First-principles data

Task: estimate the DFT (PBEsol) result for Li4PbSiP4 (space group Amm2).
Answer: unit cell dimension a 10.49 Å, lattice parameter b 3.246 Å, cell length c 10.82 Å, D_calc 3.488 g/cc and average nearest-neighbor distance 2.407 Å